Simulation summary

GGA-PBEsol run on 3C-GaP finished: calculated largest energy gap near the Fermi level = 1.462 eV, calculated occupied-unoccupied gap = 1.462 eV [experiment: band gap 2.24 eV (sphalerite, 298 K)]